Computed values

Q: What does r2SCAN+D3(BJ)-ATM give for Au2Ti(101) surface (I4/mmm, No. 139) (6.3 Å thick film)?
A: The surface energy γ is 2.10 J m⁻².

Q: What does hybrid DFT (HSE06) give for Ti2NbMo5 (I4/mmm)?
A: The N(E) within ~0.4 eV of E_F is 0.853 states/eV per atom.